First-principles data

When the initial uptake of (2,4-dimethylpentadienyl)(ethylcyclopentadienyl)ruthenium after the inhibitor acetic acid (100 Pa; a layer with a one-molecule gap in each cell wherever it stays) on bare TiN(100) versus amorphous Si3N4 with 4.3 NH2 and 4.3 NH per nm² (precursor at 10 Pa) is calculated with transition-state theory on optB88-vdW//r2SCAN+rVV10 (no better than guessing on published processes) (remark: r2SCAN+rVV10 missed its lab check on sticking probabilities; first steps on ideal surfaces, not a film's selectivity; one patch of a glass that a learned potential made; the limits are for a further step that takes 1 s or no time; the slab has a lower form; this approach missed its lab check on selectivity; uptake on Si3N4 is rough; uptake on TiN(100) is rough), the lower-bound log₁₀ uptake-rate ratio, TiN(100)/Si3N4, at 150 °C is -0.6 and the upper limit of log10 of the uptake rate on TiN(100) over that on Si3N4 at 150 °C is 26.3.